Computed values

PBE run on Au₉HgSn₂ (C2, #5), under biaxial strain of +2% in the (001) plane (remark: doubtful) finished: energy relative to the unstrained cell = 3.644 meV/atom
WC run on ScInAlN₃ (P3m1, #156), under biaxial strain of +0.5% in the (0001) plane finished: energy relative to the unstrained cell = 0.728 meV/atom, mean in-plane stress, positive in tension = 2.425 GPa
PBE run on ferroelectric LiTaO₃, under biaxial strain of +3.6% in the (0001) plane finished: energy relative to the unstrained cell = 17.10 meV/atom, mean in-plane stress, positive in tension = 6.814 GPa
MACE-MPA-0 (machine-learned potential) run on PtNiAl₂ (P2₁, #4), under biaxial strain of -0.8% in the (010) plane finished: energy relative to the unstrained cell = 1.572 meV/atom, mean in-plane stress, positive in tension = -2.340 GPa
PBEsol run on HgCd₇S₆Te₂ (P3m1, #156), under biaxial strain of +2% in the (0001) plane finished: energy relative to the unstrained cell = 5.388 meV/atom, mean in-plane stress, positive in tension = 1.714 GPa
PET-OMat-S (machine-learned potential) run on Hf₂S (P6₃/mmc, #194), under biaxial strain of -0.5% in the (11-20) plane finished: energy relative to the unstrained cell = 0.673 meV/atom, mean in-plane stress, positive in tension = -1.148 GPa
PET-OMat-S (machine-learned potential) run on Ta₅N₆ (P6₃/mcm, #193), +1.6% [11-20] uniaxial strain finished: energy relative to the unstrained cell = 3.448 meV/atom, uniaxial stress, positive in tension = 6.265 GPa
PET-OMat-S (machine-learned potential) run on Al₂SeS (Pmn2₁, #31), [100] axis strained by +1.6%, remaining dimensions unchanged finished: energy relative to the unstrained cell = 1.639 meV/atom, uniaxial stress, positive in tension = 1.284 GPa
PBE run on SnSi₂Ge₃ (I-4m2, #119), under biaxial strain of +2% in the (001) plane finished: energy relative to the unstrained cell = 6.751 meV/atom, mean in-plane stress, positive in tension = 2.097 GPa
MACE-MPA-0 (machine-learned potential) run on Ti₇Cu₃Al₄ (P4mm, #99), under biaxial strain of -3% in the (001) plane finished: energy relative to the unstrained cell = 11.34 meV/atom, mean in-plane stress, positive in tension = -4.109 GPa
GFN1-xTB (tight binding) run on α-Si₃N₄, -1% [1-100] uniaxial strain (remark: doubtful: it includes the strain energy of another functional's geometry) finished: energy relative to the unstrained cell = 6.714 meV/atom
SevenNet-l3i5 (machine-learned potential) run on TiBiFe2O6 (R3), +4.5% biaxial strain in the (0001) plane, other dimensions held finished: energy relative to the unstrained cell = 51.51 meV/atom, mean in-plane stress, positive in tension = 13.92 GPa
PBEsol run on Ca₃Ag₃P₂As (P-6, #174), -2% [1-100] uniaxial strain finished: energy relative to the unstrained cell = 2.906 meV/atom, uniaxial stress, positive in tension = -2.345 GPa
PET-MAD-S 1.6 (machine-learned potential) run on BaSnZr₂O₆ (Pmm2, #25), +1% biaxial strain parallel to (001), zero out-of-plane strain finished: energy relative to the unstrained cell = 2.903 meV/atom, mean in-plane stress, positive in tension = 3.108 GPa
PET-OMAD-S (machine-learned potential) run on HfTiN (Pmn2₁, #31), +2.4% biaxial strain parallel to (010), zero out-of-plane strain finished: energy relative to the unstrained cell = 16.95 meV/atom, mean in-plane stress, positive in tension = 7.750 GPa
PBEsol run on Mg₂SnSiAs₄ (I-4, #82), -3% biaxial strain parallel to (110), zero out-of-plane strain finished: energy relative to the unstrained cell = 19.75 meV/atom, mean in-plane stress, positive in tension = -4.257 GPa
PBE run on rocksalt CsCl, -0.5% [111] uniaxial strain finished: energy relative to the unstrained cell = 0.047 meV/atom, uniaxial stress, positive in tension = -0.066 GPa
WC run on rocksalt LaN (Fm-3m, #225), strained +1.5% in shear between [110] and [001] finished: energy relative to the unstrained cell = 0.900 meV/atom, shear stress = 1.054 GPa
LDA run on 1T-SnSe₂ (P-3m1, #164), [11-20] axis strained by +1.5%, remaining dimensions unchanged finished: energy relative to the unstrained cell = 1.827 meV/atom, uniaxial stress, positive in tension = 1.568 GPa
r2SCAN run on Sr₂ZrTiO₆ (Fm-3m, #225), [001] axis strained by -3%, remaining dimensions unchanged finished: energy relative to the unstrained cell = 14.62 meV/atom, uniaxial stress, positive in tension = -12.17 GPa
PET-OMat-S (machine-learned potential) run on paramelaconite (Cu₄O₃), under biaxial strain of -3% in the (001) plane finished: energy relative to the unstrained cell = 7.293 meV/atom, mean in-plane stress, positive in tension = -3.196 GPa
SevenNet-0 (machine-learned potential) run on NaCrTeS4 (P2/m), -1.5% uniaxial strain along [010] finished: energy relative to the unstrained cell = 0.721 meV/atom, uniaxial stress, positive in tension = -0.643 GPa
r2SCAN+D3(BJ)-ATM run on ZrTi₃O₈ (Cm, #8), under biaxial strain of +1.6% in the (100) plane finished: energy relative to the unstrained cell = 5.170 meV/atom, mean in-plane stress, positive in tension = 4.048 GPa
WC run on hcp Cu, under biaxial strain of +1.2% in the (11-20) plane (remark: doubtful) finished: energy relative to the unstrained cell = 2.612 meV/atom